Calculations on Ge3Sn2Pb3 (space group Fmm2) with r2SCAN yield a density of states within about 0.4 eV of the Fermi energy of 0.161 states/eV per atom.

Calculations on N substituting for C (site 1 of 2) in Ti5C4O (space group R-3m) (1 in 16) with PBEsol yield a density of states within about 0.4 eV of the Fermi energy of 0.380 states/eV per atom.

Calculations on a neutral Se antisite on the Sn site (site 2 of 2) in TaSn3Se8 (space group P-3m1, No. 164) (36-atom supercell) with vdW-DF-C09 yield a density of states within about 0.4 eV of the Fermi energy of 0.223 states/eV per atom.

With r2SCAN, we obtain for Ti2CuSn (space group P4/mmm, No. 123) a density of states within about 0.4 eV of the Fermi energy of 0.952 states/eV per atom.

Calculations on CrFe8Ge3 (space group P-1) (middle pair) with PBEsol yield a density of states within about 0.4 eV of the Fermi energy of 0.948 states/eV per atom, a spin polarization around the Fermi energy of -13.02 %, a net μ_spin per cell of 32.21 Bohr magnetons and a maximum site-projected spin moment of 2.117 Bohr magnetons.

Calculations on TiNi2ZnAl4 (space group I4/mmm) with HSE06 yield a density of states within about 0.4 eV of the Fermi energy of 0.315 states/eV per atom.

Calculations on Ag on the Hf site (14-fold site) in Hf3AlN (space group Cmcm, No. 63) (sublattice concentration 1/18) with r2SCAN yield a density of states within about 0.4 eV of the Fermi energy of 0.482 states/eV per atom.

Calculations on GeNb2SiSb2 (space group P-4m2, No. 115) with TM yield a density of states within about 0.4 eV of the Fermi energy of 0.239 states/eV per atom.

With r²SCAN+rVV10, we obtain for a neutral In vacancy (site 2 of 2) in Ca9In3N2 (space group P-3m1, No. 164) (28-atom supercell) (remark: doubtful: the average over energy may be far from the value at the Fermi level itself, and can even change the other way) a density of states within about 0.4 eV of the Fermi energy of 0.633 states/eV per atom.

Calculations on Rh3Cu (space group C2/m, No. 12) with LDA yield a density of states within about 0.4 eV of the Fermi energy of 1.470 states/eV per atom.

With HSE06, we obtain for Ni on the Co site in La5Co2Te (space group Fmmm, No. 69) (sublattice concentration 1/8) a density of states within about 0.4 eV of the Fermi energy of 0.668 states/eV per atom.

Calculations on a neutral Si-on-Ge antisite (site 4 of 7) in Ge7Si4C (space group Cm) (36-atom cell) with HSE12s yield a density of states within about 0.4 eV of the Fermi energy of 0.041 states/eV per atom.

With PBEsol, we obtain for N on the B site in ZrFe3B2 (space group P6/mmm, No. 191) (sublattice concentration 1/12) a density of states within about 0.4 eV of the Fermi energy of 0.853 states/eV per atom, a spin polarization around the Fermi energy of -31.86 %, a net μ_spin per cell of 12.5 Bohr magnetons and a maximum site-projected spin moment of 0.838 Bohr magnetons.

With AM05, we obtain for Hf4Nb2Al3C3 (space group C2/c, No. 15) a density of states within about 0.4 eV of the Fermi energy of 0.353 states/eV per atom.

Calculations on B on the P site (4-fold site) in Sr2MnPt7P3 (space group F222, No. 22) (sublattice concentration 1/6) with r²SCAN+rVV10 yield a density of states within about 0.4 eV of the Fermi energy of 0.408 states/eV per atom, a spin polarization around the Fermi energy of 5.94 %, a net μ_spin per cell of 9.798 Bohr magnetons and a maximum site-projected spin moment of 4.367 Bohr magnetons.

With PBEsol, we obtain for Zr on the Nb site (3-fold site) in Nb3GaC2 (space group P6_3/mmc, No. 194) (sublattice concentration 1/24) a density of states within about 0.4 eV of the Fermi energy of 0.317 states/eV per atom.